Computed values

r²SCAN run on CoPdO3 in R3c finished: electronic density of states near the Fermi level (within about 0.2 eV) = 0.635 states/eV per atom
HSE06 run on Zn₂Pb₂SSe₂Te in Amm2 finished: theoretical minimum vertical band gap = 1.686 eV, median energy of optical transitions = 4.657 eV
BEEF-vdW run on Co₂Ni₃ in Immm finished: electronic density of states near the Fermi level (within about 0.2 eV) = 1.085 states/eV per atom, spin polarization P close to the Fermi level = -73.61 %, largest atomic spin magnetic moment = 1.704 Bohr magnetons
CHGNet 0.3.0 (machine-learned potential) run on ilmenite-type CaSnO₃, -4.5% equibiaxial strain in (0001), other strain components zero finished: total energy per atom referenced to zero strain = 52.31 meV atom⁻¹, average in-plane normal stress (+ tensile, − compressive) = -15.55 GPa
SevenNet-l3i5 (machine-learned potential) run on Co₂Zn₂Ni₃ in R3m finished: K0 = 149 GPa
PBEsol run on SiC in P3m1 finished: theoretical VBM–CBM gap = 0.83 eV [experiment: SiC (α, P63mc): band gap 3.03 eV (0 K)]
WC run on Pb₅CdS₃Te₃ in P3m1 (remark: doubtful: the gap is so narrow that the bands may be inverted) finished: direction-averaged hole mass mh (harmonic mean) = 0.226 m_e
r²SCAN+D3(BJ) run on ordered WS₀.₇₅Se₁.₂₅ in Pm, -1.6% (001) biaxial strain finished: mean atomic volume = 19.0 Å³ per atom